Compound & Symmetry & Case & Method & Effective mass of electrons [m_0] \\
\hline
Zn7S3Se4 & Imm2, no. 44 & -0.5% biaxial strain parallel to (001) & GGA-PBEsol & 0.12 \\